Simulation summary

formula; space group; system; method; remark; formation energy per atom [eV atom⁻¹]
CsF6HgLi; P312, #149; -; PET-MAD-S 1.6 (machine-learned potential); -; -1.96
FeTaTe3; P2_1/m, #11; -; r2SCAN+D3(BJ); -; -0.29
Mg2ScZn; F-43m, #216; -; GGA-PBEsol; -; -0.14
Ba2O6SnTi; Fm-3m, #225; -; mBEEF; -; -2.93
Rh5Sn; Cmmm, #65; -; r²SCAN; -; -0.16
K2CdGeSe4; I-4; -; rev-vdW-DF2; -; -0.77
Mg3Pd6Ti2Zr; Immm, #71; -; rev-vdW-DF2; doubtful: it includes the strain energy of another functional's geometry; -0.64
Mg4Zn4S5Se3; P3m1; -; PET-MAD-S 1.6 (machine-learned potential); -; -1.25
Ca6Ni3Pd2Rh; Immm; -; BLYP; doubtful: it includes the strain energy of another functional's geometry; -0.45
Hf2O7Ra2Sr; I4/mmm, #139; -; GGA-PBEsol; -; -3.21
CdO2Sr; P4/mmm, #123; -; HSE; doubtful: it includes the strain energy of another functional's geometry; -1.73
SrCaMgPAs; Cmc21; -; MACE-MPA-0 (machine-learned potential); -; -1.08
BBr2Cd2O3Rb; R32, #155; -; LDA; -; -1.75
GaIn3P4; Pm, #6; -; BEEF-vdW; doubtful: it includes the strain energy of another functional's geometry; -0.24
Ge6ScZr2; P6/mmm, #191; -; HSE; doubtful: it includes the strain energy of another functional's geometry; -0.15
Al5Ni4Pt; P4/mmm, #123; -; r2SCAN+rVV10; doubtful: it includes the strain energy of another functional's geometry; -0.74
InO4V; I4_1/amd, #141; -; HSE; -; -2.09
LaAuGa6; P4/mmm; -; HSE; -; -0.48
BaSrInAsO6; F-43m; -; GGA-PBEsol; -; -2.13
MnCo5Ni2; I4/mmm; -; HSE; -; -0.23
HfN2Nb; P-6m2, #187; (3+3) SL; r²SCAN; -; -1.55
Be2Cd2SSe3; Amm2, #38; -; r²SCAN; -; -0.81
LaOSe2Tl; Aem2, #39; -; TM; -; -1.70
MgLaRu2Ge2; P4mm; -; r²SCAN; -; -0.58
AsMgNa; P-6m2, #187; -; PBEsol+D3(BJ); -; -0.39
Nb5TaIr2; P-4m2; -; TM; -; -0.44
S3SeZr6; Amm2, #38; -; r2SCAN+D3(BJ); -; -1.44
Al4Bi2InP3; R3m, #160; -; r²SCAN; -; -0.29
AgAuBaCa; F-43m, #216; -; MS0; -; -0.46
HfO8SrV2; C2/m, #12; -; HSE; -; -2.96
Pt2S2SeTe; P3m1, #156; -; TM; doubtful: it includes the strain energy of another functional's geometry; -0.32
CGePb4Sn2; R3m, #160; -; HSE; -; 0.64